Calculations on a regular Si-Si bond with added H and OH near the interface of Si4O5N2 on Si(001) (0.1 Å from interface 2 on the amorphous Si4O5N2 side) with HSE06 (remark: one site in one model; a lower state of another sort isn't counted; a lower structure may be missing; its depth differs with its charge; not checked against measurements) yield a binding energy (positive if bound) relative to a free H atom and a free OH radical (charge 0 before and after) of 5.38 eV, a binding energy (positive if bound) relative to a free H atom and a free OH radical (Fermi level at the VBM of Si) of 5.38 eV, a binding energy (positive if bound) relative to a free H atom and a free OH radical (Fermi level at mid-gap of Si) of 5.38 eV and a binding energy (positive if bound) relative to a free H atom and a free OH radical (Fermi level at the CBM of Si) of 5.38 eV.